Calculations on a Zn atom (bonded to 4 O; 3.53 Å from the defect) at an O vacancy holding one H (charge -1; as H on metal; the missing O was bonded to 4 Zn; nearest metals Zn at 1.9 Å, Zn at 2.0 Å, Zn at 2.1 Å, Zn at 2.2 Å and Zn at 3.4 Å) in amorphous Ga-Zn oxide (Ga:Zn = 1:5) with r²SCAN (remark: such values missed their lab check; a learned potential made the glass; it may ionize in a larger cell; metals trap two of the electrons, and in HSE06 such forms are almost never as stable as charge +1) yield a quadrupole coupling C_Q of ⁶⁷Zn of 9.9 MHz and a field-gradient asymmetry η of 0.70.